First-principles data

cubic Zn4SeS3 [P-43m, #215], phosphorus atom occupying a sulfur lattice site, alloy with an ordered atomic arrangement by DFT-r2SCAN (remark: this charge state isn't settled) => Bader charge of the P atom (defect charge +1) -0.57 e
amorphous InGaZnO_x (In/Ga/Zn molar ratio 10/1/1), O atom (neighbours In at 2.04 Å (which has 5 O), In at 2.07 Å (5 O), In at 2.15 Å (6 O); 2.74 Å from the defect) at an O vacancy holding one H (charge -1; as H on metal; the missing O was bonded to 3 In and 1 Zn; nearest metals In at 2.1 Å, In at 2.1 Å, Zn at 2.2 Å, In at 2.6 Å and Zn at 3.7 Å) by r2SCAN ΔSCF (remark: not checked against measurements; a learned potential made the glass; it may ionize in a larger cell; metals trap two of the electrons, and in HSE06 such forms are almost never as stable as charge +1; without the cell's charged background, about 0.2 eV higher per unit of positive charge) => core-level O 1s binding-energy shift (relative to its element's mean in the defect-free film) -0.27 eV